## second intermediate in the aqueous cleavage of the Ti-N bond of Ti(OH)3-NHTi(OH)3 (a cluster model of the oxidised surface of a nitride of Ti) by oxalic acid, 3 further explicit waters, etchant at 1 mol/L, a path on which the metal first binds the new group; at this point: with the bond whole and a new group other than water on the metal
ωB97M-V/SMD//B3LYP-D4 results
Ti–N(leaving group) Wiberg bond index: 0.47
intrinsic atomic orbital (IAO) charge on the Ti center: 1.48 e
IAO-derived partial atomic charge on the N being displaced: -0.93 e